{"formula": "wurtzite GaN", "sg": "P63mc", "case": "Fe on Ga's site next to S on N's site, charge +1, spin 5/2, about C3v symmetry", "xc": "PBEsol on HSE06 geometries", "sum of Fe atomic spin populations [electrons]": 3.74, "sum of Ga atomic spin populations [electrons]": 0.18, "sum of N atomic spin populations [electrons]": 0.93, "sum of S atomic spin populations [electrons]": 0.15}